Simulation summary

DFT (r2SCAN) predicts that 52.8Al2O3–40MgO–7.2Y2O3 glass (mol%) (remark: a learned potential made the glass) has a low-frequency dielectric constant of 9.85.